First-principles data

According to r2SCAN meta-GGA, Pd5P2 [C2/c] has an unscreened Drude plasma energy of 2.78 eV, a smallest principal value of unscreened ħω_p of 2.50 eV, an energy of the lowest plasmon mode of 18.53 eV, a plasmonic FOM (−Re ε/Im ε) at 633 nm of 0.16, a total solar absorptance of an opaque surface of 44 % and a visible light transmittance of a 10 nm film of 31 %. At the r2SCAN meta-GGA level, Cu3As [#221] shows an unscreened Drude plasma energy of 7.51 eV, an energy of the lowest plasmon mode of 16.71 eV, a plasmonic FOM (−Re ε/Im ε) at 633 nm of 0.38, a total solar absorptance of an opaque surface of 33 %, a visible light transmittance of a 10 nm film of 38 % and an average interband contribution to Im(ε) in the 800–2500 nm range of 15.